Computed values

Task: estimate the PBEsol with the dimer method result for In knocked out of GaP at +2% strain.
Answer: activation energy for return 0.187 eV

Task: estimate the VASP (LDA) result for Al knocked out of GaSb at +0.3% strain.
Answer: activation energy for return 0.304 eV and Ω_rel (pair) -9.19 Å³

Q: What does PBEsol with the dimer method give for Tl knocked out of InSb at −0.9% strain?
A: The activation energy for return is 0.785 eV.

Task: estimate the PBEsol with the dimer method result for the Tl knock-out event in GaAs at −1.7% lattice strain.
Answer: activation energy for return 0.184 eV

Q: What does PBEsol with the dimer method give for the Cd knock-out event in GaAs at −2% lattice strain?
A: The activation energy for return is 0.362 eV.

Task: estimate the PBEsol with the dimer method result for the In knock-out event in AlAs at +2.3% lattice strain.
Answer: activation energy for return 0.219 eV

Task: estimate the PBEsol with the dimer method result for the Tl knock-out event in GaSb at +2.2% lattice strain.
Answer: activation energy for return 0.455 eV

Task: estimate the PBEsol with the dimer method result for Cd knocked out of InP at +1.5% strain.
Answer: activation energy for return 0.306 eV